DFT results

Q: What does WC give for MgCu2 in I4/mmm (+3% uniaxial strain along [100], other dimensions held) (remark: doubtful)?
A: The energy relative to the unstrained cell is 3.215 meV/atom.

Task: estimate the PBEsol result for OsSe2 in Pa-3 (under biaxial strain of -2.4% in the (001) plane) (remark: doubtful).
Answer: energy relative to the unstrained cell 28.93 meV/atom

Task: estimate the Stillinger-Weber (force field) result for Zn7HgSe4S4 in Pm (+2% equibiaxial strain in (001), other strain components zero).
Answer: energy relative to the unstrained cell 9.963 meV/atom and mean in-plane stress, positive in tension 3.488 GPa

Q: What does PBE+D3(BJ) give for NaAgSe in P4/nmm (-0.75% biaxial strain in the (001) plane)?
A: The energy relative to the unstrained cell is 0.568 meV/atom and the mean in-plane stress, positive in tension is -0.559 GPa.

Q: What does PET-MAD-S 1.6 (machine-learned potential) give for α-Al2S3 in P6_1 (under biaxial strain of +1% in the (0001) plane)?
A: The energy relative to the unstrained cell is 0.962 meV/atom and the mean in-plane stress, positive in tension is 0.702 GPa.

Task: estimate the PET-MAD-S 1.6 (machine-learned potential) result for Zr6CN5 in C2/m (under biaxial strain of +0.5% in the (010) plane).
Answer: energy relative to the unstrained cell 1.101 meV/atom and mean in-plane stress, positive in tension 2.678 GPa

Task: estimate the PBE result for Na2TaNbO6 in R3 (+1% uniaxial strain along [0001], other dimensions held).
Answer: energy relative to the unstrained cell 0.600 meV/atom and uniaxial stress, positive in tension 1.925 GPa

Task: estimate the MACE-MPA-0+D3(BJ) (machine-learned potential) result for 2H-SnS2 (under biaxial strain of +0.8% in the (0001) plane).
Answer: energy relative to the unstrained cell 1.576 meV/atom and mean in-plane stress, positive in tension 1.395 GPa

Q: What does PET-OMAD-S (machine-learned potential) give for Sn2CSi in R3m (under biaxial strain of +0.5% in the (0001) plane)?
A: The energy relative to the unstrained cell is 0.466 meV/atom and the mean in-plane stress, positive in tension is 0.706 GPa.

Q: What does PBE give for Zn2HgMgO4 in P3m1 ([0001], [1-100] shear strain component = +6.75%)?
A: The energy relative to the unstrained cell is 4.082 meV/atom and the shear stress is 1.580 GPa.

Task: estimate the LDA result for zinc-blende SiGe (under biaxial strain of +2.4% in the (110) plane).
Answer: energy relative to the unstrained cell 14.19 meV/atom and mean in-plane stress, positive in tension 4.454 GPa

Task: estimate the PBEsol result for Al2GaN3 in Immm (uniaxially strained by +1.6% along [100], zero transverse strain).
Answer: energy relative to the unstrained cell 3.680 meV/atom and uniaxial stress, positive in tension 8.566 GPa

Q: What does r²SCAN give for GaSc3O6 in R3 (+1% biaxial strain in the (0001) plane, other dimensions held)?
A: The energy relative to the unstrained cell is 3.142 meV/atom and the mean in-plane stress, positive in tension is 4.839 GPa.

Task: estimate the PET-OMAD-S (machine-learned potential) result for Co2Al5 in C2/m (+1.6% biaxial strain in the (100) plane).
Answer: energy relative to the unstrained cell 4.900 meV/atom and mean in-plane stress, positive in tension 3.527 GPa

Q: What does PET-MAD-S 1.6 (machine-learned potential) give for α-Ti in P63/mmc (+0.8% biaxial strain in the (0001) plane)?
A: The energy relative to the unstrained cell is 1.430 meV/atom and the mean in-plane stress, positive in tension is 1.635 GPa.

Q: What does PBE+D3 give for cuprite (Cu2O) (+1.5% axial strain in the [111] direction)?
A: The energy relative to the unstrained cell is 0.095 meV/atom and the uniaxial stress, positive in tension is 0.071 GPa.

Task: estimate the LAK result for PdAg2O2 in Immm ([010], [001] shear strain component = +2.25%).
Answer: energy relative to the unstrained cell 0.248 meV/atom and shear stress 0.165 GPa

Task: estimate the PET-OMat-S (machine-learned potential) result for HMnO2 in P2_1/c (+1.5% axial strain in the [100] direction).
Answer: energy relative to the unstrained cell 0.880 meV/atom and uniaxial stress, positive in tension 2.193 GPa

Q: What does PET-OMat-S (machine-learned potential) give for HfMoCN in P3m1 (+3% biaxial strain in the (0001) plane)?
A: The energy relative to the unstrained cell is 29.26 meV/atom and the mean in-plane stress, positive in tension is 13.69 GPa.

Task: estimate the PBE result for Ge2STe in Pm (under biaxial strain of -0.8% in the (001) plane).
Answer: energy relative to the unstrained cell 1.165 meV/atom and mean in-plane stress, positive in tension -0.733 GPa

Task: estimate the CHGNet 0.3.0+D3(BJ) (machine-learned potential) result for cubic diamond (C) (under biaxial strain of -1.5% in the (001) plane).
Answer: energy relative to the unstrained cell 5.177 meV/atom and mean in-plane stress, positive in tension -10.11 GPa

Task: estimate the PBEsol result for B20 CoSi in P213 (-3% biaxial strain in the (001) plane).
Answer: energy relative to the unstrained cell 28.64 meV/atom and mean in-plane stress, positive in tension -15.04 GPa

Task: estimate the MACE-MPA-0 (machine-learned potential) result for Ta6CAsN4 in Pm (+1% axial strain in the [100] direction).
Answer: energy relative to the unstrained cell 0.415 meV/atom and uniaxial stress, positive in tension 1.026 GPa

Q: What does MACE-MPA-0+D3(BJ) (machine-learned potential) give for BiSbTe3 in P3m1 (+1.5% axial strain in the [11-20] direction)?
A: The energy relative to the unstrained cell is 0.841 meV/atom and the uniaxial stress, positive in tension is 0.546 GPa.

Q: What does r2SCAN+D3(BJ)-ATM give for SiSSe in P3m1 ([1-100], [0001] shear strain component = +2.25%)?
A: The energy relative to the unstrained cell is 0.255 meV/atom and the shear stress is 0.175 GPa.

Task: estimate the PBE result for Zr2SrBaO6 in Amm2 (+3% equibiaxial strain in (010), other strain components zero) (remark: doubtful).
Answer: energy relative to the unstrained cell 24.34 meV/atom

Task: estimate the Stillinger-Weber (force field) result for Zn2HgCd2S5 in Cm (+0.5% axial strain in the [010] direction).
Answer: energy relative to the unstrained cell 0.175 meV/atom and uniaxial stress, positive in tension 0.545 GPa

Task: estimate the PET-OMat-S (machine-learned potential) result for ZrCe3O8 in C2/c (+3.6% equibiaxial strain in (010), other strain components zero).
Answer: energy relative to the unstrained cell 35.85 meV/atom and mean in-plane stress, positive in tension 10.63 GPa

Task: estimate the PBE result for HgCdSTe in R3m (under biaxial strain of -3% in the (0001) plane).
Answer: energy relative to the unstrained cell 12.72 meV/atom and mean in-plane stress, positive in tension -2.225 GPa

Task: estimate the PBE result for AlGa7As8 in Cm (under biaxial strain of +1% in the (100) plane).
Answer: energy relative to the unstrained cell 2.080 meV/atom and mean in-plane stress, positive in tension 1.392 GPa

Task: estimate the GFN1-xTB (tight binding) result for AlGa6As6Sb in Cm (under biaxial strain of +1.6% in the (001) plane).
Answer: energy relative to the unstrained cell 3.522 meV/atom and mean in-plane stress, positive in tension 1.417 GPa

Task: estimate the PET-OMAD-S (machine-learned potential) result for ZrO2 in P4_2/nmc (under biaxial strain of +1.2% in the (001) plane).
Answer: energy relative to the unstrained cell 5.289 meV/atom and mean in-plane stress, positive in tension 6.264 GPa